Simulation summary

PBE0-D3(BJ)//ωB97X-D3(BJ) predicts that the dissociative attachment process e + ScCl2(NCO) → Cl + ScCl(NCO)⁻ in the gas phase (remark: not checked against measurements) has a thermochemical threshold at 0 K of 3.70 eV.